Si3N4 on polar-face Al0.25Ga0.75N, N atom (bonded to 4 Si at 1.75 to 1.99 Å; 2.8 Å from the defect's centre; 4.2 Å into the amorphous Si3N4 from the interface at the N face (000-1) of Al0.25Ga0.75N) at interstitial H (charge +1; 4.7 Å into the amorphous Si3N4 from the interface at the N face (000-1) of Al0.25Ga0.75N) in a stack / HSE06 (remark: one small model of the interface) / IAO atomic charge of nitrogen in the electronic ground state -1.03 e
Si4O5N2 on (001)-oriented Si, N atom (bonded to 3 Si at 1.74 to 1.85 Å; 3.0 Å from the defect's centre; 2.0 Å into the amorphous Si4O5N2 from the interface) at an N vacancy (charge +1; 1.6 Å into the amorphous Si4O5N2 from the interface) in a stack / HSE06 (remark: one small model of the interface) / IAO atomic charge of nitrogen in the electronic ground state -1.09 e
Al2O3 on GaN(0001), N atom (bonded to 4 Ga at 1.90 to 1.95 Å; 3.2 Å from the defect's centre; 1.7 Å into the GaN from the interface at the Ga face (0001) of GaN) at an N vacancy with added O (charge +1; 1.5 Å into the GaN from the interface at the Ga face (0001) of GaN) in a stack / HSE06 (remark: one small model of the interface; the glass has partly ordered) / IAO atomic charge of nitrogen in the electronic ground state -0.87 e